First-principles data

PtSn2 [Pnnm, No. 58] by GGA-PBEsol => density of states within about 0.2 eV of the Fermi level 0.466 states/eV per atom, Drude plasma energy (mean over directions) 5.947 eV, resistivity times mean free path, ρλ (mean over directions) 11.66 10⁻¹⁶ Ω m²